Computed values

Q: What does HSE06 on r²SCAN geometries give for an O atom (bonded to 2 In, 1 Ga and 1 Zn; 3.72 Å from the defect) at interstitial H (charge +1; as a hydroxyl; nearest metals Zn at 2.4 Å, Ga at 2.5 Å, Ga at 2.6 Å, In at 2.8 Å and In at 3.0 Å) in amorphous InGaZnO4 of low density (4.75 g/cm³) (remark: such values missed their lab check; a learned potential made the glass; includes a lasting rearrangement of the glass)?
A: The ¹⁷O C_Q is -3.22 MHz.